Computed values

We ran DFT (r2SCAN) on hexagonal CeNiGa [P-62m] and found that its free-carrier plasma frequency is 1.94 eV, its v$_F$,rms is 2.07 ×10⁵ m/s, its ρ$_{0λ}$ product is 30.2 ×10⁻¹⁶ Ω m², its minimum plasma frequency is 1.53 eV, its maximum plasma frequency is 2.56 eV and its ρλ product along the best axis is 16.6 ×10⁻¹⁶ Ω m².
When BaAu4Ge3 [P4/mmm] is calculated with DFT (r2SCAN), the free-carrier plasma frequency is 4.91 eV, the v$_F$,rms is 6.97 ×10⁵ m/s, the ρ$_{0λ}$ product is 15.1 ×10⁻¹⁶ Ω m², the minimum plasma frequency is 4.09 eV, the maximum plasma frequency is 5.28 eV and the ρλ product along the best axis is 13.0 ×10⁻¹⁶ Ω m².
When CuFeSe4 [P2/m] is calculated with DFT (r2SCAN), the free-carrier plasma frequency is 3.60 eV, the v$_F$,rms is 5.41 ×10⁵ m/s, the ρ$_{0λ}$ product is 21.7 ×10⁻¹⁶ Ω m², the minimum plasma frequency is 3.18 eV, the maximum plasma frequency is 3.93 eV and the ρλ product along the best axis is 18.5 ×10⁻¹⁶ Ω m².
When orthorhombic Ni$_5$AgZn$_6$ [Cmmm] is calculated with DFT (r2SCAN), the free-carrier plasma frequency is 6.31 eV, the v$_F$,rms is 8.11 ×10⁵ m/s, the ρ$_{0λ}$ product is 10.5 ×10⁻¹⁶ Ω m², the minimum plasma frequency is 5.40 eV, the maximum plasma frequency is 7.77 eV and the ρλ product along the best axis is 7.08 ×10⁻¹⁶ Ω m².
When trigonal Rb$_3$Li$_2$ZnF$_9$ [P-3m1] is calculated with DFT (r2SCAN), the free-carrier plasma frequency is 0.61 eV, the v$_F$,rms is 0.64 ×10⁵ m/s, the ρ$_{0λ}$ product is 93.4 ×10⁻¹⁶ Ω m², the minimum plasma frequency is 0.52 eV, the maximum plasma frequency is 0.65 eV and the ρλ product along the best axis is 82.1 ×10⁻¹⁶ Ω m².
When orthorhombic V$_{12}$Ga$_3$P [Pmmm] is calculated with DFT (r2SCAN), the free-carrier plasma frequency is 1.94 eV, the v$_F$,rms is 1.34 ×10⁵ m/s, the ρ$_{0λ}$ product is 19.6 ×10⁻¹⁶ Ω m², the minimum plasma frequency is 1.76 eV, the maximum plasma frequency is 2.24 eV and the ρλ product along the best axis is 15.6 ×10⁻¹⁶ Ω m².
We ran DFT (r2SCAN) on orthorhombic Mo$_2$CoIr$_5$ [Amm2] and found that its free-carrier plasma frequency is 2.95 eV, its v$_F$,rms is 2.61 ×10⁵ m/s, its ρ$_{0λ}$ product is 16.7 ×10⁻¹⁶ Ω m², its minimum plasma frequency is 2.73 eV, its maximum plasma frequency is 3.19 eV and its ρλ product along the best axis is 15.4 ×10⁻¹⁶ Ω m².
When hexagonal NaZn$_4$Sb$_3$ [P6$_3$/mmc] is calculated with DFT (r2SCAN), the free-carrier plasma frequency is 0.74 eV, the v$_F$,rms is 3.41 ×10⁵ m/s, the ρ$_{0λ}$ product is 379 ×10⁻¹⁶ Ω m², the minimum plasma frequency is 0.22 eV, the maximum plasma frequency is 0.89 eV and the ρλ product along the best axis is 274 ×10⁻¹⁶ Ω m².
We ran DFT (r2SCAN) on monoclinic Co$_3$Te$_2$Se$_2$ [C2/m] and found that its free-carrier plasma frequency is 2.12 eV, its v$_F$,rms is 3.13 ×10⁵ m/s, its ρ$_{0λ}$ product is 35.6 ×10⁻¹⁶ Ω m², its minimum plasma frequency is 1.24 eV, its maximum plasma frequency is 2.85 eV and its ρλ product along the best axis is 20.4 ×10⁻¹⁶ Ω m².
When monoclinic MnFe [C2/m] is calculated with DFT (r2SCAN), the free-carrier plasma frequency is 2.23 eV, the v$_F$,rms is 1.94 ×10⁵ m/s, the ρ$_{0λ}$ product is 22.4 ×10⁻¹⁶ Ω m², the minimum plasma frequency is 1.69 eV, the maximum plasma frequency is 2.79 eV and the ρλ product along the best axis is 15.6 ×10⁻¹⁶ Ω m².
We ran DFT (r2SCAN) on monoclinic Sc$_5$Se$_7$ [C2/m] and found that its free-carrier plasma frequency is 1.89 eV, its v$_F$,rms is 3.69 ×10⁵ m/s, its ρ$_{0λ}$ product is 57.6 ×10⁻¹⁶ Ω m², its minimum plasma frequency is 0.82 eV, its maximum plasma frequency is 2.89 eV and its ρλ product along the best axis is 25.8 ×10⁻¹⁶ Ω m².
We ran DFT (r2SCAN) on orthorhombic VW$_3$Cr$_2$B$_4$ [Amm2] and found that its free-carrier plasma frequency is 4.57 eV, its v$_F$,rms is 4.37 ×10⁵ m/s, its ρ$_{0λ}$ product is 11.3 ×10⁻¹⁶ Ω m², its minimum plasma frequency is 3.94 eV, its maximum plasma frequency is 4.86 eV and its ρλ product along the best axis is 10.3 ×10⁻¹⁶ Ω m².
When Ag2GaTe3 [Cc] is calculated with r2SCAN+rVV10, the free-carrier plasma frequency is 2.43 eV, the v$_F$,rms is 3.80 ×10⁵ m/s, the ρ$_{0λ}$ product is 34.3 ×10⁻¹⁶ Ω m², the minimum plasma frequency is 2.08 eV, the maximum plasma frequency is 2.79 eV and the ρλ product along the best axis is 25.2 ×10⁻¹⁶ Ω m².
We ran DFT (r2SCAN) on hexagonal ZrNiZn [P-62m] and found that its free-carrier plasma frequency is 3.77 eV, its v$_F$,rms is 3.60 ×10⁵ m/s, its ρ$_{0λ}$ product is 13.1 ×10⁻¹⁶ Ω m², its minimum plasma frequency is 3.22 eV, its maximum plasma frequency is 4.68 eV and its ρλ product along the best axis is 8.96 ×10⁻¹⁶ Ω m².
We ran DFT (r2SCAN) on tetragonal CaPtN [P4$_2$/mmc] and found that its free-carrier plasma frequency is 4.96 eV, its v$_F$,rms is 7.35 ×10⁵ m/s, its ρ$_{0λ}$ product is 14.9 ×10⁻¹⁶ Ω m², its minimum plasma frequency is 0.95 eV, its maximum plasma frequency is 6.04 eV and its ρλ product along the best axis is 10.1 ×10⁻¹⁶ Ω m².
When orthorhombic BaInAs [Pnma] is calculated with r2SCAN+rVV10, the free-carrier plasma frequency is 1.13 eV, the v$_F$,rms is 4.53 ×10⁵ m/s, the ρ$_{0λ}$ product is 189 ×10⁻¹⁶ Ω m², the minimum plasma frequency is 0.85 eV, the maximum plasma frequency is 1.47 eV and the ρλ product along the best axis is 126 ×10⁻¹⁶ Ω m².